Calculated properties

cubic CaCl₂ (space group Fm3̄m, no. 225), neutral chlorine vacancy, Cl-rich environment, 24 atoms per supercell
functional: LAK
remark: doubtful: it includes the strain energy of another functional's geometry
formation enthalpy: 4.77 eV

MnGa4 (space group Im-3m), neutral Ga-on-Mn antisite, 30-atom cell, Mn-rich
functional: PBE
formation enthalpy: 3.84 eV

monoclinic ordered Hf₀.₂₅Ti₀.₇₅O₂ (space group Pm, no. 6), neutral oxygen vacancy (site 2 of 8), 24-atom cell, μ_i = μ_i(pure element)
functional: r2SCAN
remark: doubtful: it includes the strain energy of another functional's geometry
formation enthalpy: 6.59 eV

monoclinic AlAs₄Ga₅P₂ (space group Pm, no. 6), neutral aluminum-on-phosphorus antisite (next to 1 Al and 3 Ga), 24-atom cell, μ_i = μ_i(pure element)
functional: SevenNet-0+D3(BJ) (machine-learned potential)
formation enthalpy: 2.17 eV

tetragonal KO₃Ta (space group P4/mmm, no. 123), neutral tantalum vacancy, -1% biaxial (001) strain, 30-atom supercell, elemental reference states
functional: PBE
formation enthalpy: 17.93 eV

triclinic BiSb₃Se₂Te₄ (space group P1, no. 1), neutral antimony vacancy (site 2 of 3), 30-atom cell, μ_i = μ_i(pure element)
functional: PBE+D3
remark: doubtful: it includes the strain energy of another functional's geometry
formation enthalpy: 1.72 eV

Zn3SSeTe (space group P3m1), neutral Te interstitial, 36-atom cell, from the pure elements
functional: PET-OMat-S (machine-learned potential)
formation enthalpy: 2.39 eV

rhombohedral ordered Ta₀.₈Nb₀.₂C (space group R3̄m, no. 166), neutral carbon vacancy (site 1 of 3), 40-atom cell, μ_i = μ_i(pure element)
functional: r2SCAN
remark: doubtful: it includes the strain energy of another functional's geometry
formation enthalpy: 0.44 eV

trigonal CHfNW (space group P3m1, no. 156), neutral hydrogen interstitial, 36-atom cell, μ_i = μ_i(pure element)
functional: LAK
remark: doubtful: it includes the strain energy of another functional's geometry
formation enthalpy: -0.44 eV

rhombohedral AlAsGaSb (space group R3m, no. 160), neutral arsenic vacancy, 28-atom cell, μ_i = μ_i(pure element)
functional: MACE-MPA-0 (machine-learned potential)
formation enthalpy: 2.41 eV

orthorhombic ordered Hf₀.₇₅Zr₀.₂₅ (space group Pmm2, no. 25), neutral hafnium vacancy (site 3 of 3), Hf-rich environment, 32 atoms per supercell
functional: r2SCAN
formation enthalpy: 2.47 eV

CuCrS2 (space group R3m), neutral S interstitial, 28-atom cell, from the pure elements
functional: WC
remark: doubtful: it includes the strain energy of another functional's geometry
formation enthalpy: 1.18 eV

trigonal Ag₃AsCa₃P₂ (space group P3, no. 143), neutral native silver interstitial, 27-atom cell, μ_i = μ_i(pure element)
functional: rSCAN
remark: doubtful: it includes the strain energy of another functional's geometry
formation enthalpy: 4.25 eV

orthorhombic ordered Ge₀.₅Si₀.₅O₂ (space group Cmmm, no. 65), neutral silicon vacancy, 24-atom cell, μ_i = μ_i(pure element)
functional: MACE-MPA-0 (machine-learned potential)
formation enthalpy: 13.44 eV

wurtzite AlAs (space group P6₃mc, no. 186), neutral hydrogen interstitial, Al-rich environment, 36 atoms per supercell
functional: PET-OMat-S (machine-learned potential)
formation enthalpy: 1.28 eV

trigonal Al₃AsSb₂ (space group P3m1, no. 156), neutral aluminum vacancy (site 4 of 6), 36-atom cell, μ_i = μ_i(pure element)
functional: PBE
remark: doubtful: it includes the strain energy of another functional's geometry
formation enthalpy: 1.92 eV

cubic Ag₂Na (space group Fd3̄m, no. 227), neutral sodium vacancy, Ag-rich environment, 24 atoms per supercell
functional: PBE
formation enthalpy: 0.79 eV

orthorhombic AlB₄Mg (space group Immm, no. 71), neutral magnesium vacancy, 24-atom cell, μ_i = μ_i(pure element)
functional: LDA
remark: doubtful: it includes the strain energy of another functional's geometry
formation enthalpy: 2.39 eV

orthorhombic Al₅Ti₃ (space group Pmmm, no. 47), neutral titanium-on-aluminum antisite (site 1 of 4), Ti-rich environment, 32 atoms per supercell
functional: PBE
remark: doubtful: it includes the strain energy of another functional's geometry
formation enthalpy: 0.15 eV

GeSb2S4 (space group R3m), neutral S vacancy (site 3 of 4), 28-atom cell, from the pure elements
functional: PET-MAD-S 1.6 (machine-learned potential)
remark: doubtful: it includes the strain energy of another functional's geometry
formation enthalpy: 1.42 eV

tetragonal Li₂O₅SiTi (space group P4/nmm, no. 129), neutral silicon vacancy, 36-atom cell, μ_i = μ_i(pure element)
functional: BLYP
remark: doubtful: it includes the strain energy of another functional's geometry
formation enthalpy: 13.47 eV

δ-NW (space group P6̄m2, no. 187), neutral boron interstitial, W-rich environment, 36 atoms per supercell
functional: MACE-MPA-0 (machine-learned potential)
formation enthalpy: 4.81 eV

hexagonal Ti₂Zr (space group P6/mmm, no. 191), neutral titanium-on-zirconium antisite, Zr-rich environment, 36 atoms per supercell
functional: PBEsol
formation enthalpy: -0.02 eV

monoclinic GePdPt₇Si₇ (space group Pm, no. 6), neutral silicon vacancy (site 4 of 5), 32-atom cell, μ_i = μ_i(pure element)
functional: SevenNet-l3i5 (machine-learned potential)
formation enthalpy: 1.03 eV